DFT results

| Crystal | Space group | Case | Method | Result |
|---|---|---|---|---|
| Al$_{5}$As$_{2}$P$_{2}$Sb | Imm2, No. 44 | - | r2SCAN0+SOC | theoretical direct band gap 2.092 eV |
| FSeY | P$\bar{6}$m2, No. 187 | - | DD-RSH-CAM | theoretical direct band gap 2.646 eV |
| Lu2In2GaN5 | R-3m | - | TPSS | theoretical direct band gap 1.217 eV |
| AlGa$_{2}$InSb$_{4}$ | P$\bar{4}$2m, No. 111 | - | DD-RSH-CAM | theoretical direct band gap 0.712 eV |
| Sb$_{2}$Se$_{2}$Te | R3m, No. 160 | +2.4% uniaxial strain along [1-100] | rMGGAC | theoretical direct band gap 0.616 eV |
| AgAlMg$_{2}$Se$_{4}$ | I$\bar{4}$2m, No. 121 | +1.6% biaxial strain in the (001) plane | DFT (r2SCAN) | theoretical direct band gap 2.399 eV |
| InGa3PAs3 | R3m | +3% uniaxial strain along [1-100], other dimensions held | r2SCANh | theoretical direct band gap 0.753 eV; E(ε) − E(0) 8.625 meV per atom; uniaxial stress σ (positive in tension) 3.847 GPa |
| Ti3Pt3Ge2C | I-4m2 | - | mBEEF | theoretical direct band gap 0.721 eV |